Calculated properties

amorphous InGaZnO4 (cooled at 270 K/ps), In atom (with a share of the trapped electrons; neighbours O at 2.11, 2.15, 2.17 and 2.18 Å; nearest metal Ga at 3.03 Å; 1.98 Å from the defect) at an O vacancy (charge 0; the missing O was bonded to 2 In and 1 Ga; nearest metals Ga at 1.7 Å, In at 2.0 Å, In at 2.5 Å, Zn at 2.9 Å and In at 3.0 Å) / DFT (r2SCAN) (remark: such values missed their lab check, which had only other elements; a learned potential made the glass) / quadrupole coupling constant C_Q of ¹¹⁵In -122 MHz / EFG asymmetry parameter η 0.37